Simulation summary

With r²SCAN+rVV10, we obtain for a freestanding (010)-oriented monoclinic ZrO2 (P21/c) thin film with a thickness of 6 cation layers (bare) (remark: not checked against measurements) a spacing between cation layers 1 and 2 (counted from the surface, mean of both faces) of 2.409 Å, a spacing between cation layers 2 and 3 (counted from the surface, mean of both faces) of 2.668 Å and a spacing between cation layers 3 and 4 (counted from the surface, mean of both faces) of 2.598 Å.
With r²SCAN+rVV10, we obtain for a slab model of the orthorhombic Pca21 HfO2 (001) surface (free-standing, 3 cation layers) (polar axis c, with 1 × (F⁻ added on the positive face and O replaced by F on the negative face) per 26 Å² cell) (remark: not checked against measurements) a spacing between cation layers 1 and 2 (counted from the polarization's positive face) of 2.385 Å and a spacing between cation layers 2 and 3 (counted from the polarization's positive face) of 2.475 Å.